Calculations on cesium gadolinium cadmium selenide (CsGdCdSe3) (Cmcm) with HSEsol yield a Gd spin magnetic moment ms of 7.01 μ_B. Calculations on the Gd-Pd compound GdPd3 (Pm-3m) with r2SCAN+rVV10 yield a Gd spin magnetic moment ms of 7.01 μ_B.